Simulation summary

- Hf4Pd3Au (space group Pm): GGA-PBEsol formation energy from the elements -0.6 eV per atom
- monoclinic NbTa₃N₅ (space group Cm, monoclinic): GGA-PBEsol formation energy from the elements -1.3 eV per atom
- trigonal InAl₅N₂As₄ (space group P3m1, trigonal): HSE calculated E_gap 0.0 eV
- hexagonal titanium disulfide (TiS₂) (space group P6₃/mmc, hexagonal): HSE06+D3(BJ) (remark: doubtful) calculated E_gap 0.5 eV [lab value: TiS2 (P-3m1): band gap 0.2 eV (approximate, degenerate semiconductor)]